DFT results

gaseous PH2(CF3), name: (trifluoromethyl)phosphine / CCSD(T)//ωB97X-D3(BJ) / IP_vert: 11.14 eV
cubic AlSb (F-43m), antiphase boundary on (110), hole concentration 10×10²⁰ cm⁻³ / DFT (r2SCAN) / expansion normal to the fault plane: 0.031 Å
*CH<sub>3</sub>C(C)C(CH)(CH<sub>3</sub>)O → *CH<sub>3</sub>C(C)C(C)(CH<sub>3</sub>)O + *H over Ru(0001) / rev-vdW-DF2 / breaking C-H bond distance at the TS: 1.56 Å / transition-state imaginary-mode wavenumber with immobile slab atoms, sign dropped: 809 1/cm / net atomic Bader charges summed over the adsorbate in the transition state: -1.31 e / zero-point energy contribution to the forward activation barrier: -0.11 eV
quartz (SiO<sub>2</sub>) (P3<sub>2</sub>21), N-for-O substitution (N<sub>O</sub>), charge 0, spin 1/2, about C1 symmetry, nucleus: Si with 3 O at 1.61 to 1.62 Å and 1 N at 1.70 Å, 1.7 Å from the atom with the most spin, mean of 2 alike / DD-PBE0 on HSE06 geometries (remark: the isotropic part lacks core polarization) / isotropic ²⁹Si hyperfine parameter A<sub>iso</sub>: 41.6 MHz / ²⁹Si anisotropic hyperfine parameter b (with A∥ = a + 2b): -0.86 MHz
gas-phase dissociation HfCl4(thf)⁻ → HfCl3(thf) + Cl⁻, thf: tetrahydrofuran / ωB97M-V//ωB97X-D3(BJ) (remark: not checked against measurements) / E<sub>diss</sub> at 0 K: 2.24 eV
aqueous cleavage of the Si-C bond of Si(OH)3-CH2OH (a cluster model of a low-k film, as made or after a plasma) by HF2⁻, 3 additional explicit H₂O, etchant at 1 mol L⁻¹, associative reaction path / ωB97M-V/SMD//B3LYP-D4 (remark: this method missed its lab check) / electronic energy of the reactant complex relative to the isolated reactants: -57.0 kJ mol⁻¹ / ΔE<sub>elec</sub> of TS1 (Si-F formation) vs. separated reactants: -28.8 kJ mol⁻¹ / electronic energy of the intermediate adduct with respect to the isolated reactants: -49.4 kJ mol⁻¹ / electronic energy of the second transition state (Si–C bond breaking with hydrogen transfer) with respect to the isolated reactants: 79.6 kJ mol⁻¹ / E<sub>el</sub>(product complex) − E<sub>el</sub>(separated reactants): -186.9 kJ mol⁻¹
amorphous indium gallium zinc oxide with an atomic ratio of In:Ga:Zn = 5:1:3, In atom (bonded to 6 O at 2.08 to 2.47 Å), pristine structure from quench run 1 / HSE06 on r²SCAN geometries (remark: such values missed their lab check, which had only other elements; a learned potential made the glass) / QCC C_Q for In-115: 237 MHz
polar orthorhombic (Pca21) ZrO<sub>2</sub> with N on 3.12% of the anion sites and compensating vacancies on 1.56% of the O sites, (111)-oriented layer strained 0% along both in-plane axes, Zr<sub>32</sub>O<sub>61</sub>N<sub>2</sub> cell / DFT (LDA) (remark: not checked against measurements) / a: 5.208 Å / lattice constant b: 5.028 Å / c lattice parameter: 5.045 Å
amorphous Ga-Zn oxide (Ga:Zn = 1:2), Ga atom (neighbours O at 1.84, 1.84, 1.86 and 1.88 Å; nearest metal Zn at 2.75 Å; 4.42 Å from the defect) at an O vacancy (charge +1; the missing O was bonded to 4 Zn; nearest metals Zn at 1.7 Å, Zn at 2.1 Å, Zn at 2.1 Å, Zn at 2.6 Å and Zn at 3.2 Å) / LAK on r²SCAN geometries (remark: a learned potential made the glass; this form is never the stable one in HSE06) / s contribution to the local spin moment in the PAW sphere: 0.006 electrons / p-electron spin moment of the atom within its PAW sphere: 0.006 electrons / on-site d spin population (PAW sphere): 0.001 electrons
isolated Al atom dissolved in a-SiOₓ of composition x = 1.75, in charge state +3, E<sub>F</sub> = (E<sub>VBM</sub> + E<sub>CBM</sub>)/2, averaged over the most favourable site per cell / HSE06 on r²SCAN geometries (remark: not checked against measurements; the glass is a bond-switching model) / solution energy with a gas-phase Al atom as reference: 2.48 eV
a 4-layer stack of WS2 in AbA BcB AbA BcB stacking, sites lettered from the bottom, anions in capitals, doped by two symmetric gates, carriers at 300 K, atoms held fixed, steps are vacuum above minus below, each extrapolated to the plane midway between the outermost atoms / rev-vdW-DF2 with spin-orbit coupling (remark: the same calculation in r2SCAN+rVV10 missed its lab check) / electrostatic potential difference across the stack at an electron concentration of 3×10¹³ cm⁻²: -28.7 mV
diamond (C), Sn-vacancy complex (Sn<sub>C</sub>–Va<sub>C</sub>), charge -2, atom: Sn with 14 C at 2.08 to 2.70 Å, part of the defect / r²SCAN ΔSCF (remark: such values missed their lab check, which had only other elements) / Sn 3d BE shift referenced to the tin-on-carbon defect with charge 0: -2.65 eV / initial-state term of ΔE<sub>B</sub>(Sn 3d) (reference: Sn on the C site, defect charge 0): -2.81 eV / final-state screening term in ΔE<sub>B</sub>(Sn 3d) relative to Sn_C(q = 0): 0.16 eV
second intermediate in the cleavage of the Ge–O bond of the GeO<sub>2</sub> cluster model Ge(OH)<sub>3</sub>-OGeH<sub>3</sub> by HF<sub>2</sub>⁻ in aqueous solution, 3 further explicit waters, etchant at 1 mol/L, associative path; at this point: adduct / B3LYP-D4/C-PCM / d(Ge–O) for the bond to the leaving group: 2.022 Å / Ge–F bond distance (new bond): 1.846 Å / ∠(new bond, bond to LG): 174 deg
Al(CH<sub>3</sub>)<sub>2</sub>F adsorbed on the Rh(211) surface / detailed balance with unit sticking on rev-vdW-DF2 (remark: this method missed its lab check on binding energies; some starts fell apart, so it may be short-lived) / log10 k<sub>des</sub>(200 °C) in s⁻¹: -6.9 / log10 k<sub>des</sub>(300 °C) in s⁻¹: -2.7 / log10 k<sub>des</sub>(400 °C) in s⁻¹: 0.2
W-site Au in amorphous WN, mean of the per-site values / DFT (r2SCAN) (remark: a learned potential made the glass) / Bader charge of Au: 0.03 e / V<sub>B</sub>(Au): 17.7 Å³ / magnetic moment on Au: 0.0 μB / nearest-neighbour distance from Au: 2.17 Å
interstitial C at the asymmetric 33.6° grain boundary (-2 -13 5)/(-3 -3 2) (Σ33) in bcc Mo, site ranked 3 of 76 from the most stable by a learned potential, 0.72 solute atoms per nm² / LAK + Landauer transport (remark: the same calculation in r2SCAN missed its lab check on pure metals' clean boundaries) / solute-induced increase in specific grain boundary resistance: 0.047 fΩ m² / area-specific resistance: 0.933 fΩ m² / average electron reflection coefficient, incident from the (-2 -13 5) grain: 52.5 % / average electron reflection coefficient, incident from the (-3 -3 2) grain: 52.0 % / area-normalized Landauer conductance: 0.5600 ×10¹⁵ S/m²
reaction [RuF3(OH)(H2O)2] + HF ⇌ [RuF4(H2O)2] + H2O in aqueous solution / r²SCAN-D4/SMD//B3LYP-D4 with no outer waters (remark: not checked against measurements, and ωB97M-V/SMD's mean absolute error on binding constants is 8.1 log units) / log K at 25 °C: 1.3
free-standing h-BN monolayer with one six-membered ring removed, plus one V adatom / r²SCAN+rVV10 (remark: this method missed its lab check) / binding strength at the deepest site, measured from the isolated atom (positive if bound): 5.80 eV / energy of the V atom at its global minimum site, bulk V as reference: -0.88 eV / lowest-energy-site energy with respect to an adatom on the pristine monolayer: -5.13 eV
monoclinic (P21/c) HfO2 with uncompensated vacancies on 3.12% of the O sites, clamped to the polar phase's (111) plane at 0% biaxial strain, in its own lowest orientation, Hf32O62 cell / r²SCAN+rVV10 (remark: not checked against measurements; the monoclinic phase is strongly distorted) / mean strain-clamped static permittivity, electronic plus ionic: 24.4 / clamped out-of-plane static permittivity, long axis ≈55° and twofold axis ≈55° from the film normal, normal within its acute angle: 19.9 / average ion-clamped dielectric constant ε<sub>∞</sub>: 4.96 / smallest principal static relative permittivity, strain-clamped: 15.4 / ε<sub>2</sub>^S (static, ε<sub>1</sub>^S ≤ ε<sub>2</sub>^S ≤ ε<sub>3</sub>^S, principal values): 22.1 / highest principal static k value at fixed strain: 35.8
bulk solid Cr(C<sub>6</sub>H<sub>6</sub>)<sub>2</sub>, molecular crystal, space group Pa-3, 4 formula units per primitive cell / r²SCAN-D4//rev-vdW-DF2 (remark: the same calculation in rev-vdW-DF2 missed its lab check on differences between like compounds; melting and decomposition are ignored; this method overstates metal-organics' vapor pressures, on average over tenfold) / log10(p<sub>vap</sub>/Pa) at 25 °C: -0.6 / log10(p<sub>vap</sub>/Pa) at 75 °C: 1.5 / log10(p<sub>vap</sub>/Pa) at 125 °C: 3.0 / log10(p<sub>vap</sub>/Pa) at 175 °C: 4.2 / subl. temp. (VP = 1 mmHg): 368 K
O dangling bond (backed by one Ge) with added H near the interface of GeO2 on Ge(001) (model 2), 4.3 angstroms inside the GeO<sub>2</sub> (amorphous) from interface 2 / DFT (r2SCAN) (remark: one site in one model; this method missed its lab check) / O–H interatomic distance, q = 0: 0.975 Å / harmonic O-H stretching-mode wavenumber (q = 0): 3548 1/cm / anharmonic ν(O-H), q = 0: 3302 1/cm / harmonic O–D stretching frequency, charge state 0: 2583 1/cm / ν<sub>anh</sub>(O-D), charge 0: 2454 1/cm
gaseous Zr(NMe2)⁻, triplet, anion of: (dimethylamido)zirconium / r²SCAN-D4//ωB97X-D3(BJ) (remark: the singlet is spin-contaminated, so the true gap is probably about twice this) / singlet–triplet splitting ΔE<sub>ST</sub> (singlet minus triplet, no ZPE): 0.20 eV
acid hydrolysis of the Si–N bond in the silicon nitride cluster model Si(NH<sub>2</sub>)<sub>2</sub>F-NHSiH<sub>3</sub> by H<sub>3</sub>O⁺ in aqueous solution, 4 additional explicit H₂O, etchant at 1 mol L⁻¹, associative reaction path / LC-ωPBE-D3(BJ)/SMD//B3LYP-D4 (remark: this method missed its lab check) / free energy of the product complex with respect to the isolated reactants at 25 °C: -106.7 kJ mol⁻¹
zinc-blende SiGe (F-43m), vacancy of Si, an ordered alloy, net spin 2 μB at charge 0 and 3 μB at charge -1, in a metastable form at charge 0 / DFT (r2SCAN) (remark: the spin is unsure) / configuration-coordinate difference ΔQ between the q = 0 and q = -1 equilibrium geometries: 1.45 amu^½ Å / largest single-atom relaxation between charge states 0 and -1: 0.07 Å
cleavage of bromine from surface-bound MoO<sub>2</sub>Br<sub>2</sub>, with MoO<sub>2</sub>Br and Br both staying adsorbed, on tetragonal MoSi<sub>2</sub>(112) terminated by silicon / harmonic transition-state theory on optB88-vdW//rev-vdW-DF2 (remark: the same calculation in rev-vdW-DF2 missed its lab check on barriers; the surface itself rearranges) / lg(k<sub>rev</sub>/s⁻¹) at 300 °C, site-normalised, unit coverages: 2.1
one Ni atom on free-standing pristine monolayer InSe, where it lands / r²SCAN+rVV10 / Bader charge of Ni: 0.05 e / Hirshfeld spin moment of Ni: 0.00 μB / spin moment of the whole cell (N↑ − N↓): 0 μB / shortest Ni-Se distance: 2.38 Å / shortest Ni-In distance: 2.57 Å
amorphous form of InGaZnO<sub>4</sub>, Ga atom (bonded to 5 O; 2.99 Å from the defect) at interstitial H (charge +1; as a hydroxyl; nearest metals In at 2.4 Å, Zn at 2.5 Å, Zn at 2.6 Å, In at 2.6 Å and Ga at 2.7 Å) / LAK on r²SCAN geometries (remark: such values missed their lab check; a learned potential made the glass) / ⁷¹Ga NMR quadrupolar coupling parameter C_Q: -18.2 MHz
Si–Ge oxidation reaction between ClO⁻ and the Si(GeH<sub>3</sub>)(OH)<sub>2</sub>–GeH<sub>3</sub> molecular cluster model of SiGe in aqueous solution, 1 M etchant, +3 explicit H2O, multi-step oxidation / ωB97M-V/C-PCM//B3LYP-D4 (remark: this method missed its lab check; the vibrations don't confirm a saddle) / G<sub>rel</sub> of the 1st TS (forming Si–O bond, 25 °C, zero at separated reactants): 35.1 kJ mol⁻¹
diffusion of the As interstitial or interstitialcy along the Σ5 (310)[001] symmetric tilt grain boundary in diamond-cubic Si, charge 0 / DFT (PBEsol) (remark: not checked against measurements) / E<sub>m</sub> along [001]: 0.56 eV / E<sub>m</sub> along [1-30]: 0.72 eV / migration barrier along the easiest direction, referenced to bulk: 0.31 eV / migration barrier in the easiest direction minus the bulk's, plus the segregation energy: -0.99 eV
tetragonal HfSiO<sub>4</sub> (I4<sub>1</sub>/amd), Si-on-Hf antisite defect (Si<sub>Hf</sub>), charge state -2 / DFT (r2SCAN) (remark: such values missed their lab check, which had only other elements) / initial-state ΔBE(Hf 4f) vs. defect-free crystal (single atom at r = 3.3 Å from defect center): -0.45 eV / initial-state ΔBE(Hf 4f) vs. defect-free crystal (single atom at r = 3.4 Å from defect center): -0.61 eV / initial-state ΔBE(Hf 4f) vs. defect-free crystal (single atom at r = 3.8 Å from defect center): -0.99 eV
SiFI* -> SiF* + I* on PtSi(011) with Si termination, in the b < a < c setting / harmonic transition-state theory on r²SCAN+rVV10//rev-vdW-DF2 (remark: the same calculation in rev-vdW-DF2 missed its lab check on barriers) / log10 of the forward rate constant in s⁻¹ at 200 °C: 11.9 / log10 of the forward rate constant in s⁻¹ at 300 °C: 12.0 / log10 of the forward rate constant in s⁻¹ at 400 °C: 12.1 / lg(k<sub>rev</sub>/s⁻¹) at 300 °C, site-normalised, unit coverages: 7.1
perovskite modification of BiAlO<sub>3</sub>, R3c, stress-free, axes a<sub>pc</sub> ≤ b<sub>pc</sub> ≤ c<sub>pc</sub> / PBEsol on r²SCAN+rVV10 geometries (remark: not checked against measurements) / mean Bi Born charge Z* parallel to a: 4.99 e / average Bi Born charge Z* parallel to b: 4.99 e / mean Z*<sub>cc</sub>(Bi): 4.99 e / mean Al Born charge Z* parallel to a: 2.99 e / average Al Born charge Z* parallel to b: 2.99 e / mean Z*<sub>cc</sub>(Al): 2.99 e